Computed values

Q: What does r2SCAN+SOC give for tetragonal Nb3W5 in P4/mmm?
A: The density of states within about 0.2 eV of the Fermi energy is 0.461 states/eV per atom.